Calculated properties

According to LAK ΔSCF on r2SCAN geometries, an In atom (with a share of the trapped electrons; neighbours O at 2.11, 2.12, 2.22 and 2.41 Å; nearest metal In at 2.88 Å; 4.34 Å from the defect) at interstitial H (charge -1; as a hydroxyl; nearest metals Ga at 2.5 Å, Zn at 2.5 Å, In at 2.6 Å, In at 2.6 Å and Zn at 3.3 Å) in amorphous InGaZnO₄ cooled from the melt at 3 K/ps (remark: not checked against measurements; a learned potential made the glass; it may ionize in a larger cell; metals trap two of the electrons, and in HSE06 such forms are almost never as stable as charge +1; without the cell's charged background, about 0.2 eV higher per unit of positive charge) has a core-level In 3d binding-energy shift (relative to its element's mean in the defect-free film) of -0.93 eV.